Computed values

ωB97M-V//ωB97X-D3(BJ) gives the gas-phase dissociation OsMe2⁺ → OsMe⁺ + CH3 (remark: not checked against measurements) a dissociation energy at 0 K of 3.04 eV.

ωB97M-V//ωB97X-D3(BJ) predicts that the gas-phase dissociation SnCl2(OEt)⁻ → SnCl2 + OEt⁻ (remark: not checked against measurements) has a dissociation energy at 0 K of 3.55 eV.